Computed values

We ran HSE06 ΔSCF on r²SCAN+rVV10 geometries on an O atom (bonded to C and Hf; O-C 1.40 Å, O-Hf 1.93 Å) of intact adsorbed Hf(OiPr)4 on OH-terminated amorphous Al₂O₃ (7.2 OH nm⁻²) (surface coverage 0.45 nm⁻²) (remark: not checked against measurements; one small patch, and a learned potential made the glass; the surface is metastable, as it has a lower form) and found that its core-level O 1s binding-energy shift (relative to O bonded to C and Hf in gaseous Hf(OiPr)4) is -0.53 eV. When gaseous Al(C5Me5) (name: (pentamethylcyclopentadienyl)aluminium) is calculated with binary-encounter-Bethe (BEB) theory on G0W0 levels//ωB97X-D3(BJ) (remark: this method missed its lab check), the peak value of the total electron ionisation cross-section Q_ion is 30.6 Å². When an O atom (bonded to 4 In; 3.21 Å from the defect) at interstitial H (charge -1; as H on metal; nearest metals In at 1.7 Å, In at 2.1 Å, In at 2.9 Å, Ga at 3.0 Å and In at 3.6 Å) in amorphous oxide of In and Ga in the atomic ratio 3:1 is calculated with r2SCAN (remark: not checked against measurements; a learned potential made the glass; usually not the lowest form at this charge; includes a lasting rearrangement of the glass; without the cell's charged background, about 0.2 eV higher per unit of positive charge; with the core hole its sign may differ), the initial-state O 1s binding energy relative to the average for oxygen in the defect-free film is -0.14 eV and the initial-state O 1s core-level binding energy shift relative to the same atom in the defect-free structure is -0.01 eV. We ran RPBE on rescaled r²SCAN geometries on F at a vacancy trap site in hafnium (Hf) (P6₃/mmc, No. 194) (fluorine uptake from gaseous F₂ at a site bordered by 3 Hf, counting the cost of creating the vacancy) (remark: not checked against measurements) and found that its E_sol (no ZPE) is -1.62 eV and its energy of solution corrected for zero-point vibrations using r2SCAN frequencies is -1.60 eV.